First-principles data

TaSn [P213] / PBEsol (remark: without LO-TO splitting) / top zone-centre optical mode 231 cm⁻¹